First-principles data

Q: What does DFT-r2SCAN give for RhAuBi2 [P-3m1]?
A: The shear modulus is 24 GPa and the Young's modulus is 66 GPa.

Q: What does r2SCAN+rVV10 give for BaZn2As2 [P-3m1]?
A: The shear modulus is 35 GPa and the Young's modulus is 88 GPa.

Task: estimate the DFT-r2SCAN result for Cd2PCl [I-42d].
Answer: shear modulus 9 GPa and Young's modulus 26 GPa

Task: estimate the DFT-r2SCAN result for Lu2Se3 (lutetium(III) selenide) [P-1].
Answer: shear modulus 32 GPa and Young's modulus 80 GPa

Task: estimate the DFT-r2SCAN result for Tc2TiSi6 [Fmmm].
Answer: shear modulus 170 GPa and Young's modulus 397 GPa

Task: estimate the DFT-r2SCAN result for CdRb2O2 [P2_1/c].
Answer: shear modulus 14 GPa and Young's modulus 38 GPa

Task: estimate the DFT-r2SCAN result for Al31ZnIr32 [R3m].
Answer: shear modulus 124 GPa and Young's modulus 318 GPa

Task: estimate the DFT-r2SCAN result for K2Cu2TiS4 [P42/mcm].
Answer: shear modulus 20 GPa and Young's modulus 50 GPa

Task: estimate the DFT-r2SCAN result for HfW8Al [P4/m].
Answer: shear modulus 119 GPa and Young's modulus 310 GPa

Task: estimate the DFT-r2SCAN result for Cr2SnF8 [P2/c].
Answer: shear modulus 31 GPa and Young's modulus 73 GPa

Q: What does DFT-r2SCAN give for CsSc4Se6 [P2/m]?
A: The shear modulus is 21 GPa and the Young's modulus is 52 GPa.

Q: What does DFT-r2SCAN give for BiAlWO6 [Pna21]?
A: The shear modulus is 94 GPa and the Young's modulus is 229 GPa.

Q: What does DFT-r2SCAN give for Ir2Ba3O9 [P6_3/mmc]?
A: The shear modulus is 31 GPa and the Young's modulus is 82 GPa.

Q: What does DFT-r2SCAN give for Sn2CaBa [Pmmn]?
A: The shear modulus is 20 GPa and the Young's modulus is 50 GPa.

Q: What does DFT-r2SCAN give for Tc2Ti15Pb2Ca13O48 [P1]?
A: The shear modulus is 90 GPa and the Young's modulus is 228 GPa.

Task: estimate the r2SCAN+rVV10 result for Bi2Ba5Te2 [R-3m].
Answer: shear modulus 12 GPa and Young's modulus 31 GPa

Task: estimate the r2SCAN+rVV10 result for LaCaAsTe [P4_2/mmc].
Answer: shear modulus 34 GPa and Young's modulus 84 GPa

Task: estimate the DFT-r2SCAN result for Hg2Ti3B4 [P-3m1].
Answer: shear modulus 75 GPa and Young's modulus 193 GPa

Q: What does DFT-r2SCAN give for SnNi2Co15 [P4/nmm]?
A: The shear modulus is 93 GPa and the Young's modulus is 242 GPa.

Task: estimate the DFT-r2SCAN result for Zr7GdO15F [P1].
Answer: shear modulus 81 GPa and Young's modulus 210 GPa

Q: What does r2SCAN+rVV10 give for Ca3GeSe3S [P2_1]?
A: The shear modulus is 31 GPa and the Young's modulus is 76 GPa.

Task: estimate the r2SCAN+rVV10 result for MoBi30SbSe40S8 [P1].
Answer: shear modulus 15 GPa and Young's modulus 39 GPa

Task: estimate the DFT-r2SCAN result for Sn3Ge5O12 [R-3].
Answer: shear modulus 27 GPa and Young's modulus 65 GPa

Q: What does r2SCAN+rVV10 give for KY3S5 [Cmcm]?
A: The shear modulus is 29 GPa and the Young's modulus is 74 GPa.

Task: estimate the DFT-r2SCAN result for Ta3VP4 [Pmm2].
Answer: shear modulus 126 GPa and Young's modulus 314 GPa

Q: What does r2SCAN+rVV10 give for In7GaP8 [F-43m]?
A: The shear modulus is 36 GPa and the Young's modulus is 92 GPa.

Q: What does r2SCAN+rVV10 give for In4Se5S [I-4m2]?
A: The shear modulus is 18 GPa and the Young's modulus is 48 GPa.

Task: estimate the DFT-r2SCAN result for CdTlB5O10 [P2_1/c].
Answer: shear modulus 57 GPa and Young's modulus 147 GPa

Q: What does r2SCAN+rVV10 give for InSb3O14P2 [C2/m]?
A: The shear modulus is 26 GPa and the Young's modulus is 71 GPa.

Task: estimate the DFT-r2SCAN result for Bi4Si3S12 [I-43d].
Answer: shear modulus 23 GPa and Young's modulus 52 GPa

Task: estimate the r2SCAN+D4 result for Al2SbSe [R3m].
Answer: shear modulus 20 GPa and Young's modulus 50 GPa

Q: What does DFT-r2SCAN give for Cr3Si5B [Pmmm]?
A: The shear modulus is 188 GPa and the Young's modulus is 439 GPa.